Computed values

formula	space group	case	theory	remark	formation energy per atom [eV per atom]	experiment
rubidium hafnium oxide Rb₂Hf₂O₅	P4/mmm, No. 123	-	GGA-PBE	doubtful: it includes the strain energy of another functional's geometry	-2.67	-
Sr-Al-Ga compound SrAl₃Ga	Cmme, No. 67	-	PET-OMat-S (machine-learned potential)	-	-0.28	-
LaScF6	P-3m1	-	GGA-PBE	-	-3.92	-
zinc tin oxide Zn₆SnO₈	Fm3̄m, No. 225	-	DFT-LDA	-	-1.59	-
SiCO4	P63mc	-	r2SCAN meta-GGA	doubtful: it includes the strain energy of another functional's geometry	-1.81	-
TaMoN	P3m1	-	SevenNet-l3i5 (machine-learned potential)	-	-0.51	-
Li-Cu-In compound LiCu₃In₂	P6₃/mmc, No. 194	-	GGA-PBE	-	0.07	-
quartz (silicon dioxide)	P3₂21, No. 154	-	DFT-LDA	doubtful: it includes the strain energy of another functional's geometry	-3.09	formation enthalpy = -910.94 kJ/mol (alpha, 298 K)
Bi₂SiWO₈	Pm, No. 6	-	rev-vdW-DF2	-	-1.97	-
gallium vanadium phosphide Ga₃V₃P₈	P6̄, No. 174	-	r²SCAN+rVV10	-	-0.08	-
lutetium iodide LuI₂	Fm3̄m, No. 225	-	GGA-PBE	-	-1.13	-
Ba₂Hf₂O₅S	Pmmm, No. 47	-	GGA-PBE	-	-2.97	-
EuWC2	Pnma	-	PBE+U	-	0.11	-
tungsten molybdenum sulfide WMoS₄	-	two-dimensional (2D) nanosheet	PW91	doubtful: it includes the strain energy of another functional's geometry	-0.88	-
indium gallium nitride InGa₂N₃	C222, No. 21	-	GGA-PBEsol	-	-0.34	-
magnesium zinc tin selenide MgZnSnSe₄	I4̄, No. 82	-	PET-MAD-S 1.6 (machine-learned potential)	-	-0.82	-